First-principles data

r2SCAN run on wurtzite GaN (P6₃mc, no. 186), phosphorus–hydrogen defect pair (P_{N}–Hᵢ), charge +1, Cs symmetry, local vibrational mode: the 3rd highest of 6 found about its light atoms (remark: the structure may be metastable in r2SCAN; may lie within the host's longitudinal optical band) finished: normalized kinetic energy distribution (KED) weight in the mode for a neighboring N atom 1.02 Å away from the defect's H = 0.35, fractional contribution of the defect's hydrogen atom to the kinetic energy of the mode = 0.27, fractional contribution of a nearby nitrogen atom to the kinetic energy of the mode (greater of 2 such contributions) = 0.09, normalised kinetic energy distribution (KED) weight of the N atom contributing less to the mode out of 2 nearby = 0.06, vibration angle of the defect's H atom with respect to the c-axis = 90 degrees
r2SCAN run on 4H-SiC (P6₃mc, no. 186), phosphorus–nitrogen defect pair (P_{C}–Nᵢ), 4H polytype, charge 0, C1 symmetry, local vibrational mode: the highest of 2 found about its light atoms, an asymmetric C-N-Si stretch finished: fractional contribution of the defect's nitrogen atom to the kinetic energy of the mode = 0.65, kinetic energy fraction of the mode localized on a C neighbor at 1.43 Å from the defect N = 0.27, kinetic energy fraction of the mode localized on a Si neighbor at 1.64 Å from the defect N = 0.06, vibration angle of the defect's N atom with respect to the c-axis = 70 degrees
r2SCAN run on rutile TiO₂ (P4₂/mnm, no. 136), vacancy–hydrogen defect pair (V_{O}–Hᵢ), charge +1, C2v symmetry, local vibrational mode: the highest of 2 (remark: the perfect host has unstable modes in r2SCAN; the H fills the vacancy) finished: fractional contribution of the defect's hydrogen atom to the kinetic energy of the mode = 0.92, vibration angle of the defect's H atom with respect to the c-axis = 90 degrees
r2SCAN run on bixbyite In2O3 (Ia-3), C on O's site next to Zn on In's site, charge +3, C1 symmetry, local vibrational mode: the highest of 3, mainly a stretch of O-C finished: fractional contribution of the defect's carbon atom to the kinetic energy of the mode = 0.67, normalized kinetic energy distribution (KED) weight in the mode for a neighboring O atom 1.28 Å away from the defect's C = 0.27, normalized kinetic energy distribution (KED) weight in the mode for a neighboring O atom 1.29 Å away from the defect's C = 0.06, angular deviation from ⟨110⟩ of the motion of the carbon atom in the defect = 18 degrees
r2SCAN run on 2H-AlN, boron–hydrogen defect pair (B_{Al}–Hᵢ), charge +1, Cs symmetry, local vibrational mode: the highest of 3, mainly a stretch of N-H finished: fractional contribution of the defect's hydrogen atom to the kinetic energy of the mode = 0.94, normalized kinetic energy distribution (KED) weight in the mode for a neighboring N atom 1.01 Å away from the defect's H = 0.06, vibration angle of the defect's H atom with respect to the c-axis = 74 degrees
r2SCAN run on beta-Si₃N₄ (P6₃/m, no. 176), carbon–hafnium defect pair (C_{Si}–Hf_{Si}), charge -3, C1 symmetry, local vibrational mode: the 2nd highest of 2 found about its light atoms (remark: the defect has a further local mode, which wasn't calculated; may lie within the host's longitudinal optical band) finished: fractional contribution of the defect's carbon atom to the kinetic energy of the mode = 0.46, normalized kinetic energy distribution (KED) weight in the mode for a neighboring N atom 1.43 Å away from the defect's C = 0.36, normalized kinetic energy distribution (KED) weight in the mode for a neighboring N atom 1.38 Å away from the defect's C = 0.10, vibration angle of the defect's C atom with respect to the c-axis = 78 degrees
r2SCAN run on diamond cubic Si (Fd3̄m, no. 227), carbon–nickel defect pair (C_{Si}–Niᵢ), charge 0, Cs symmetry, local vibrational mode: the highest of 3 found about its light atoms (remark: further local modes may be missing) finished: fractional contribution of the defect's carbon atom to the kinetic energy of the mode = 0.81, fraction of the mode's kinetic energy on a Si atom 2.00 Å from the defect's C atom (larger fraction of 2 such atoms) = 0.08, lesser of the fractional contributions to the mode kinetic energy from the 2 Si neighbours 2.00 Å away from the C of the defect = 0.05, angular deviation from ⟨110⟩ of the motion of the carbon atom in the defect = 12 degrees
r2SCAN run on α-Al₂O₃, carbon–magnesium defect pair (C_{Al}–Mg_{Al}), charge 0, C1 symmetry, local vibrational mode: the 2nd highest of 3 finished: fractional contribution of the defect's carbon atom to the kinetic energy of the mode = 0.74, normalized kinetic energy distribution (KED) weight in the mode for a neighboring O atom 1.30 Å away from the defect's C = 0.11, normalized kinetic energy distribution (KED) weight in the mode for a neighboring O atom 1.31 Å away from the defect's C = 0.09, normalized kinetic energy distribution (KED) weight in the mode for a neighboring O atom 1.27 Å away from the defect's C = 0.02, vibration angle of the defect's C atom with respect to the c-axis = 90 degrees
r2SCAN run on zinc-blende GaAs (F-43m), Be on Ga's site next to interstitial H, charge 0, C3v symmetry, local vibrational mode: the highest of 4, mainly a stretch of As-H finished: fractional contribution of the defect's hydrogen atom to the kinetic energy of the mode = 0.99, angular deviation from ⟨111⟩ of the motion of the hydrogen atom in the defect = 0 degrees
r2SCAN run on monoclinic HfO₂, vacancy–hydrogen defect pair (V_{O}–Hᵢ), charge -1, at a 4-fold site of O, C1 symmetry, local vibrational mode: the highest of 3 finished: fractional contribution of the defect's hydrogen atom to the kinetic energy of the mode = 0.99
r2SCAN run on diamond-cubic Ge (Fd3̄m, no. 227), oxygen–oxygen defect pair (Oᵢ–Oᵢ), at the measured lattice, charge 0, Cs symmetry, local vibrational mode: the highest of 4, shared by the defect's O and O finished: KE(O)/KE(mode) for one of the defect's two O atoms = 0.54, E_kin(atom)/E_kin(mode) for the other of the two O atoms in the defect = 0.38, kinetic energy fraction of the mode localized on a Ge neighbor at 1.77 Å from the defect O = 0.05, kinetic energy fraction of the mode localized on a Ge neighbor at 1.80 Å from the defect O = 0.02, angle of the mode eigenvector to a ⟨111⟩ axis at one of the defect's two oxygen atoms = 11 degrees
r2SCAN run on quartz (SiO₂) (P3₂21, no. 154), hydrogen–hydrogen defect pair (Hᵢ–Hᵢ), charge 0, C2 symmetry, local vibrational mode: the only one, mainly a stretch of H-H finished: E_kin(atom)/E_kin(mode) for the other of the two H atoms in the defect = 0.50, KE(H)/KE(mode) for one of the defect's two H atoms = 0.50, angle of the mode eigenvector to the crystallographic c axis at the second of the defect's two hydrogen atoms = 89 degrees
r2SCAN run on Ga1 In1 O4 Zn1 (P2/m, no. 10), silicon substituting for gallium (Si_{Ga}), Ga and Zn ordered in rows, charge +1, Cs symmetry, local vibrational mode: the highest of 4, mainly a stretch of O-Si finished: normalized kinetic energy distribution (KED) weight in the mode for a neighboring O atom 1.64 Å away from the defect's Si = 0.51, fractional contribution of the defect's silicon atom to the kinetic energy of the mode = 0.42, normalized kinetic energy distribution (KED) weight in the mode for a neighboring O atom 1.66 Å away from the defect's Si = 0.02
r2SCAN run on m-ZrO₂, calcium–hydrogen defect pair (Ca_{Zr}–Hᵢ), charge -1, C1 symmetry, local vibrational mode: the highest of 2, mainly a stretch of O-H finished: fractional contribution of the defect's hydrogen atom to the kinetic energy of the mode = 0.94, normalized kinetic energy distribution (KED) weight in the mode for a neighboring O atom 0.99 Å away from the defect's H = 0.06
r2SCAN run on Hf1 O4 Zr1 (Pc, no. 7), fluorine–hydrogen defect pair (F_{O}–Hᵢ), polar orthorhombic phase, Hf and Zr in alternate (001) planes, charge 0, at a 3-fold site of O, C1 symmetry, local vibrational mode: the highest of 3 finished: fractional contribution of the defect's hydrogen atom to the kinetic energy of the mode = 0.98
r2SCAN run on monoclinic Ga₂O₃, vacancy–hydrogen defect pair (V_{Ga}–Hᵢ), charge -1, at a 4-fold site of Ga, Cs symmetry, local vibrational mode: the highest of 2, mainly a stretch of O-H finished: fractional contribution of the defect's hydrogen atom to the kinetic energy of the mode = 0.94, normalized kinetic energy distribution (KED) weight in the mode for a neighboring O atom 0.97 Å away from the defect's H = 0.06
r2SCAN run on 2H-WSe2 (P63/mmc), vacancy of W next to interstitial H, 2H polytype, at the measured lattice, charge -1, C2v symmetry, local vibrational mode: the 2nd highest of 3 (remark: the ground state's spin is unsure; may depend on the cell's size and k-points) finished: fractional contribution of the defect's hydrogen atom to the kinetic energy of the mode = 0.99, vibration angle of the defect's H atom with respect to the c-axis = 90 degrees
r2SCAN run on Hf1 O4 Si1 (I4₁/amd, no. 141), boron–hydrogen defect pair (B_{Si}–Hᵢ), charge 0, C1 symmetry, local vibrational mode: the highest of 4, mainly a stretch of O-H finished: fractional contribution of the defect's hydrogen atom to the kinetic energy of the mode = 0.94, normalized kinetic energy distribution (KED) weight in the mode for a neighboring O atom 0.97 Å away from the defect's H = 0.06, vibration angle of the defect's H atom with respect to the c-axis = 62 degrees
r2SCAN run on wurtzite ZnO (P6₃mc, no. 186), nitrogen–hydrogen defect pair (N_{O}–Hᵢ), charge 0, Cs symmetry, local vibrational mode: the highest of 3, mainly a stretch of N-H finished: fractional contribution of the defect's hydrogen atom to the kinetic energy of the mode = 0.93, fractional contribution of the defect's nitrogen atom to the kinetic energy of the mode = 0.07, vibration angle of the defect's H atom with respect to the c-axis = 72 degrees
r2SCAN run on sinoite (Si₂N₂O), carbon–hydrogen defect pair (C_{N}–Hᵢ), charge 0, C1 symmetry, local vibrational mode: the only one, mainly a stretch of C-H finished: fractional contribution of the defect's hydrogen atom to the kinetic energy of the mode = 0.93, fractional contribution of the defect's carbon atom to the kinetic energy of the mode = 0.07